Calculated properties

At the r2SCAN meta-GGA level, interstitial Br in Ta2N [P-31m] (most stable site, Br next to 6 Ta and 3 N, host Ta/N displaced off the lattice sites, Br taken from Br2 gas) (remark: not checked against measurements; the lowest interstitial has a host atom off its site, which may take a high barrier to reach; in the undisturbed crystal it would dissolve less, bind to vacancies more strongly and perhaps move faster; the small cell strains the interstitial, raising its energy) shows a heat of solution without zero-point correction of 7.61 eV and an E<sub>sol</sub> (with ZPE) of 7.64 eV. According to r2SCAN meta-GGA, Si substituting for Ti at the Σ5 (310)[001] symmetric tilt grain boundary in rock-salt TiN (substituting on the most open Ti site, one solute atom per 0.57 nm²) (remark: not checked against measurements) has a solute segregation energy, referenced to a substitutional site in bulk TiN (negative values favour segregation) of -0.19 eV. According to r2SCAN+rVV10 on rev-vdW-DF2 geometries, an ordered monolayer of the thiol C8H18S (R-SH → RS* + ½ H2, R = octyl) on bare Ni(111) (3.85 molecules per nm², 1 per cell) (remark: this kind of calculation missed its lab check; such changes were mostly too negative) has a work function change upon coating of -1.28 eV. At the r2SCAN meta-GGA level, the complex formed by a H interstitial and a vacant N site in β-Si<sub>3</sub>N<sub>4</sub> (3-coordinate N site, mean N–Si bond length 1.74 Å, spin-only moments 1 μB (charge -1) and 0 μB (charge -2), charge -1 in a higher-lying local minimum) (remark: one charge is never the lowest (negative U); from an extrapolated curve; such barriers missed their lab check, and real ones can be far lower) shows a classical activation energy for hole capture at charge -2, from the CC diagram of 1.37 eV. According to ωB97M-V//r2SCAN+rVV10, the ligand transfer F* + SiBr4 → Br* + SiFBr3, which hands Br to a top Hf atom (originally bonded to 6 F) on HfF4(100) (1.52 nm² cell) (remark: r2SCAN+rVV10 missed its lab check on barriers) has a ΔE‡ relative to the adsorbed state of 0.82 eV, a saddle-point energy relative to the separated reactants of 0.18 eV and a reverse barrier from the adsorbed products of 0.98 eV. According to r2SCAN meta-GGA, Ta-site Be in Ta<sub>4</sub>N<sub>3</sub> [I4/mmm, no. 139] (rocksalt superstructure with ordered vacancies, minimum over the inequivalent sites) has a partial charge on beryllium from Bader analysis of 1.44 e, a local magnetic moment on Be of 0 μ_B, a defect relaxation volume of -3.4 Å3 and a shortest beryllium-nitrogen distance of 1.73 Å. According to PBEsol on r2SCAN geometries, Hf on Ti's site in amorphous Ti42Si8N50 (mean over sites) (remark: not checked against measurements; a learned potential made the glass) has a substitutional energy with respect to bulk hafnium and bulk titanium of 0.09 eV. At the harmonic transition-state theory on rev-vdW-DF2 level, the reaction Ti(N(CH3)2)2Cl2* → Ti(N(CH3)2)Cl2* + N(CH3)2* on Si-terminated C54-TiSi2(111) precovered with 7.3 CH3 per nm² (cell cross-section 1.36 nm^2) (remark: this method missed its lab check on clean surfaces' barriers; the layer has a lower arrangement that the search missed; the surface itself rearranges; counts from the reactant's rearranged layer; the top may be too high, as its layer is in a higher form than the reactant's; may include a further rebuilding of the surface; a lower path, on which other bonds change too, may exist; may be too fast, as any rise to the separated fragments isn't counted) shows a log10 of the reactive sticking coefficient at 300 °C, neglecting site blocking by the layer of -34.1. According to harmonic transition-state theory on optB88-vdW//rev-vdW-DF2, the reaction HI* → H* + I* on Ru(0001) precovered with 2.5 acac per nm² (1.59 nm² cell, acac: acetylacetonate) (remark: the same calculation in rev-vdW-DF2 missed its lab check on clean surfaces' barriers; the layer rearranges into a higher form than its reference, and a lower one may exist; a lower path, on which other bonds change too, may exist; any barrier to entering the layer is left out; the saddle is mainly another motion than the bond's breaking) has a log10 of the reactive sticking coefficient at 300 °C, neglecting site blocking by the layer of -1.6. According to HSE06 (partly with r2SCAN force constants) + T-matrix and Boltzmann transport, Fe on C's site in 4H-SiC [P63mc] (4H polytype, quasi-cubic (k) C site, charge +1, 1 unpaired electron, Fe relaxed off the site, like an interstitial beside a vacancy, no free-carrier scattering, averaged over directions) (remark: the same calculation in r2SCAN missed its lab check on dopants that give free carriers; the defect's scattering is probably a little low; leaves out scattering by the defect's spin or reorientation; may not be converged in the phonon mesh; from a small supercell, whose images affect the defect strongly) has a k<sub>L</sub> (300 K, defect conc. 1e17 cm⁻³) of 467 W/m·K, a κ<sub>L</sub> at 300 K with 1 × 10¹⁸ defects/cm³ of 435 W/m·K, a k<sub>L</sub> (300 K, defect conc. 1e19 cm⁻³) of 314 W/m·K and a lattice thermal conductivity κ<sub>L</sub> (300 K, 1e20 defects/cm³) of 155 W/m·K. According to r2SCAN + T-matrix and Boltzmann transport, interstitial Cl in BN [F-43m] (charge +1, no free-carrier scattering, 1e20 defects/cm³) (remark: this method missed its lab check on dopants that give free carriers; the defect's scattering is probably a little low; may not be converged in the phonon mesh; rough, as a distortion around the defect is nearly unstable) has a lattice thermal conductivity reduction at 300 K of 74 % and a 300 K thermal resistivity rise due to defects of 3.5 m K/kW. According to DFT-LDA, tetragonal (P42/nmc) ZrO2 with Zn on 3.12% of the cation sites and compensating vacancies on 1.56% of the O sites (clamped to the polar phase's (111) plane at -2% biaxial strain, in its own lowest orientation, one quasi-random Zr31ZnO63 cell) (remark: not checked against measurements) has a calculated band gap E<sub>g</sub> (counting any defect levels) of 3.88 eV. At the HSE06 hybrid DFT level, an Al atom (bonded to 3 N at 1.87 to 1.93 Å; 1.9 Å from the defect's centre; 3.5 Å into the Al0.25Ga0.75N from the interface at the Ga face (0001) of Al0.25Ga0.75N) at an N vacancy (charge 0; spin moment 1 μB; 4.0 Å into the Al0.25Ga0.75N from the interface at the Ga face (0001) of Al0.25Ga0.75N) in a stack of Al<sub>0.25</sub>Ga<sub>0.75</sub>N(0001)–Al<sub>2</sub>O<sub>3</sub> interface structure (remark: one small model of the interface; the glass has partly ordered) shows an IAO partial charge on Al in the ground state of 0.90 e. According to DFT (PBEsol), the band of the Hf-O stretch of O bonded to Hf and Zn (mixed with the Zn-O stretch of O bonded to Hf and Zn; Si-O stretch of OH bonded to Si; one mode per cell) at the reacting site after the step Zn-O-H* + HfCl4 → Zn-O-HfCl3* + HCl (earlier: ZnMe2 binds at O-H and loses Me as CH4, then H2O replaces the grafted group's Me with OH, releasing CH4) on (101) surface of α-cristobalite SiO<sub>2</sub> with 4.9 Q³ silanols/nm² (supercell cross-section 1.6 nm²) (remark: not checked against measurements; the product may have lower forms; rough, from few k-points) has an infrared band strength per cell, summed over the two in-plane axes of 73 km/mol. According to HSE06 on r2SCAN geometries, an O atom (bonded to 2 In and 2 Zn at 1.99 to 2.18 Å) in amorphous mixed oxide of indium, gallium and zinc in the atomic proportions 3:1:1 (no defects, quench #6) (remark: such values missed their lab check; a learned potential made the glass) has an electric quadrupole coupling constant C_Q of the O-17 nucleus of -2.10 MHz. At the PBEsol ΔSCF on HSE06 geometries level, an O atom (bonded to 2 Ge at 1.72 to 1.73 Å with an angle of 158°; 3.6 Å from the defect's centre; 2.9 Å into the amorphous GeO2 from the interface) at a Ge dangling bond (backed by two Ge and one O) with added F (charge 0; 0.1 Å into the Ge from the interface) in a stack of GeO<sub>2</sub> on (001) germanium (remark: atoms' shifts narrowly missed their lab check; one small model of the interface) shows an O 1s core-level shift relative to the same atom in the defect-free structure of -0.13 eV, an O 1s chemical shift due to initial-state effects, relative to the same atom in the defect-free system of -0.18 eV and a core-hole screening contribution to the O 1s shift with respect to the same atom in the absence of the defect of 0.05 eV. At the optB86b-vdW level, a bilayer of H-MoSTe (S-Mo-Te from the bottom) on H-MoSTe (Te-Mo-S from the bottom) sliding from AbA BcB to AbA CaC stacking (sites lettered from the bottom, anions in capitals) (remark: the same calculation in r2SCAN+rVV10 missed its lab check; sensitive to the choice of valence shells) shows a shear soliton width (Frenkel-Kontorova model) of 3.65 nm. At the HSE06 on r2SCAN geometries level, a Zn atom (bonded to 4 O; 3.70 Å from the defect) at an O vacancy (charge 0; the missing O was bonded to 2 In and 2 Zn; nearest metals In at 1.6 Å, Zn at 1.8 Å, In at 2.3 Å, Zn at 2.5 Å and Zn at 3.4 Å) in amorphous mixed oxide of indium, gallium and zinc in the atomic proportions 2:1:3 (remark: such values missed their lab check; a learned potential made the glass) shows a C_Q(⁶⁷Zn) of 18.2 MHz. At the PBEsol ΔSCF on r2SCAN geometries level, B on Si's site next to Ti on Hf's site in HfSiO4 [I41/amd] (charge -1, atom: B with 4 O at 1.48 to 1.52 Å, part of the defect) (remark: such values missed their lab check, which had only other elements) shows a ΔE<sub>B</sub>(B 1s) relative to B_Si (q = -1) of 0.09 eV. According to rev-vdW-DF2, the reaction Pt(CH3)2(CO)2* + H* → Pt(CH3)(CO)2* + CH4* on Si-terminated PtSi(011) (axes b < a < c) precovered with 2.5 H per nm² (cell cross-section 1.58 nm^2) has a length of the breaking Pt-C bond in the transition state of 2.31 Å, a carbon-hydrogen distance in the activated complex (bond being formed) of 1.57 Å, a magnitude of the imaginary frequency at the transition state in the rigid-slab approximation of 961 cm-1, a net QTAIM charge on the adsorbate in the transition state of -0.71 e and a ZPVE correction to the forward barrier height of -0.04 eV. At the r2SCAN-D4/SMD//B3LYP-D4 level, the aqueous cleavage of the Hf-O bond of Hf(OH)3-OY(OH)2(H2O) (a cluster model of doped or mixed HfO2) by HF2⁻ (3 further explicit waters, etchant at 1 mol/L, a path on which the metal first binds the new group) (remark: this method missed its lab check; the change with temperature is unreliable; the metal has fewer neighbors than in many solids, so may react far more easily than its film; the metal may hold too few waters; ωB97M-V's barriers on metals are below measured ones; forms with a further bridge, which can be much lower, were left out) shows a log10(k<sub>Eyring</sub>/s⁻¹) per bond at 80 °C with 1 mol/L etchant of 3.2. At the DD-PBE0 on HSE06 geometries level, the complex formed by O-site N and O-site Cl in sapphire (Al<sub>2</sub>O<sub>3</sub>) (charge +1, spin 1/2, about C1 symmetry, nucleus: O with 4 Al at 1.87 to 1.97 Å, 2.81 Å from the atom with the most spin) shows an isotropic part of the ¹⁷O hyperfine tensor of -4.62 MHz, an electron–nuclear dipolar coupling constant T for ¹⁷O (A∥ = A<sub>iso</sub> + 2T) of -2.57 MHz, a quadrupolar coupling constant χ of oxygen-17 of 2.43 MHz and a Voronoi spin population of the atom of 0.013 electrons. At the harmonic transition-state theory on rev-vdW-DF2 level, CoCl<sub>2</sub>* → CoCl* + Cl* on Al/Co-terminated CoAl(110) with 3.3 preadsorbed CH<sub>3</sub>CH(CH<sub>2</sub>)CH<sub>3</sub> per nm² (cell cross-section 0.91 nm^2) (remark: this method missed its lab check on clean surfaces' barriers; the saddle has no imaginary mode on a rigid slab; the barrier may be too low, as DFT didn't follow the whole path) shows a base-10 logarithm of the forward reaction rate constant in s⁻¹ at 200 °C of 10.1, a base-10 logarithm of the forward reaction rate constant in s⁻¹ at 300 °C of 10.5, a base-10 logarithm of the forward reaction rate constant in s⁻¹ at 400 °C of 10.8, a log₁₀(k_−1/s⁻¹), reverse step, per site with θ = 1 for each reacting adsorbate, T = 300 °C of 1.3 and a log10 of the reactive sticking coefficient at 300 °C, neglecting site blocking by the layer of 0.0. At the PBEsol with a finer k-mesh on r2SCAN+rVV10 geometries level, a ferroelectric Pca2_1 Hf<sub>0.5</sub>Zr<sub>0.5</sub>O<sub>2</sub>(001) film sandwiched between Mo(110) electrodes under short-circuit conditions (8 cation planes thick, ordered alloy, bcc Mo strained to fit the film, abrupt single-domain model, polarization counted from cubic fluorite, with 1/2 O added and 1/2 H added for each outermost cation at its top interface, at the top electrode) (remark: the same calculation in r2SCAN+rVV10 missed its lab check; includes any change in the interface's bonding) shows a switching-induced shift of the electron injection barrier (P away from minus toward the electrode) of 0.18 eV. According to RPBE//rev-vdW-DF2, CH3CHCH2 adsorbed on Si/Ti-terminated Ti5Si3(0001) (remark: the same calculation in rev-vdW-DF2 missed its lab check on binding energies; the program warned about an electronic state) has a harmonic free energy of adsorption at 10 Pa and 200 °C of 0.42 eV, a harmonic free energy of adsorption at 10 Pa and 300 °C of 0.69 eV and a harmonic free energy of adsorption at 10 Pa and 400 °C of 0.96 eV. At the r2SCAN meta-GGA level, ferroelectric orthorhombic HfO<sub>2</sub> (space group Pca21) with 3.12% of the anion sites occupied by Se (σ = 0, Hf<sub>32</sub>O<sub>62</sub>Se<sub>2</sub> cell, lowest unconstrained +P → −P path found for 32 f.u.) (remark: not checked against measurements; the path passes a structure below both polar states) shows a ΔE<sub>sw</sub> (switching barrier) of 28.9 meV per formula unit. At the r2SCAN meta-GGA level, the complex formed by Ga-site Sc and Ga-site B in hexagonal GaN (charge 0, Cs symmetry, local vibrational mode: the 2nd highest of 6) (remark: may lie within the host's longitudinal optical band) shows a mode kinetic energy fraction on the defect B of 0.42, a modal KE fraction (N neighbour, 1.61 Å from defect B) of 0.16, a modal KE fraction (N neighbour, 1.75 Å from defect B) of 0.08, a modal KE fraction (N neighbour, 1.64 Å from defect B) of 0.04, a modal KE fraction (N neighbour, 1.65 Å from defect B) of 0.04 and a tilt of the defect B atom's oscillation direction away from the c-axis of 88 deg. At the PBE0-D3(BJ)/SMD//B3LYP-D4 level, the aqueous cleavage of the Si-Ge bond of SiH-Ge at a corner of a ten-atom cage cut from silicon and capped with H, as on a (111) face, with Si elsewhere (a cluster model of SiGe) by HF (adduct-free direct alternative to the lowest reaction path identified, at 1 M etchant with 3 more explicit waters) (remark: this method missed its lab check; ωB97M-V's barriers for Ge and SiGe are far above those from measured etch rates) shows a ΔG‡ at 25 °C (maximum rise in G from the reactants or any prior minimum) of 116.2 kJ mol⁻¹. According to r2SCAN+rVV10, an orthorhombic (Pca2_1) Hf<sub>0.5</sub>Zr<sub>0.5</sub>O<sub>2</sub>(001) ferroelectric capacitor with Ti-terminated TiN(111) electrodes at zero bias (8 cation planes thick, ordered alloy, rock-salt TiN strained to fit the film, single domain, polarization counted from cubic fluorite, with Sn in place of all the outermost cations at its top interface, polarized toward the top interface, planes counted from the interface that the polarization points away from) (remark: not checked against measurements; an interface reacted) has an out-of-plane polar cation–anion displacement in cation layer 2 of 0.31 Å, an out-of-plane polar cation–anion displacement in cation layer 3 of 0.32 Å, an out-of-plane polar cation–anion displacement in cation layer 4 of 0.32 Å, an out-of-plane polar cation–anion displacement in cation layer 5 of 0.33 Å, an out-of-plane polar cation–anion displacement in cation layer 6 of 0.33 Å and an out-of-plane polar cation–anion displacement in cation layer 7 of 0.33 Å. At the ωB97M-V//ωB97X-D3(BJ) level, the gas-phase dissociation MnCp(C2H4)(CO)2⁻ (in loosely held pieces) → Mn(C2H4)(CO)2 + Cp⁻ (remark: not checked against measurements; the double hybrid and the other functionals disagree) shows an E<sub>diss</sub> at 0 K of 2.12 eV. According to PBEsol on HSE06 geometries, the complex formed by Al-site Mg and Al-site Li in wurtzite AlN (charge 0, spin 3/2, about Cs symmetry, nucleus: Al with 4 N at 1.87 to 1.89 Å, 5.0 Å from the atom with the most spin, mean of 2 alike) has a ²⁷Al quadrupolar coupling constant of 2.85 MHz and a Voronoi spin population of the atom of 0.001 electrons. At the RPBE level, Bi substituting for Al at the Σ5 (210)[001] symmetric tilt grain boundary in fcc Al (one Bi atom per 0.18 nm² of boundary, pulled along its normal at 0 K with the lateral lattice held, 32-site bicrystal 4.0 Å across at its narrowest with boundaries 15 Å apart, strain counted from the clean bicrystal's length, tension positive) (remark: not fully relaxed) shows a σ<sub>n</sub> at ε = 21% of 3.3 GPa and a σ<sub>n</sub> at ε = 24% of 2.3 GPa.